DFT results

According to PBEsol on rescaled r2SCAN geometries, cleavage along a (111) plane decorated with C interstitials in cubic rhodium (Fm-3m) (Γ_C = 4.0 nm⁻² (1 per 4 primitive 2D cells), cell charge q = 0, cleaved between atomic planes spaced by 2.19 Å) (remark: not checked against measurements; may be of another magnetic state) has a change in the work of rigid separation from the pure host value, per carbon atom of -0.30 eV, an ideal cleavage strength (rigid separation, estimated at the opening where the r2SCAN stress peaks) of 38.6 GPa and a relative change in maximum cleavage stress with respect to the pristine crystal, estimated at the separation where the r²SCAN traction peaks of 2.1 %.